crystal, system, method, remark, initial-state Ga 1s core-level shift (CLS) from the mean Ga binding energy in the defect-free film [eV], initial-state gallium 1s core-electron binding energy minus that of the same atom without the defect [eV]
InGaZnO4 with an amorphous structure, "Ga atom (bonded to 4 O; 3.99 Å from the defect) at an O vacancy holding one H (charge +1; as H on metal; the missing O was bonded to 1 In, 1 Ga and 2 Zn; nearest metals Ga at 2.0 Å, Zn at 2.2 Å, Zn at 2.4 Å, In at 3.0 Å and Ga at 3.1 Å)", DFT (r2SCAN), "not checked against measurements; a learned potential made the glass; without the cell's charged background, about 0.2 eV higher per unit of positive charge; with the core hole its sign may differ", 0.15, -0.01